1. SnCSi22 (space group Amm2): DFT-PBEsol E_mix (ref. SnSi11 and CSi11, both Pmm2) 0.614 meV atom⁻¹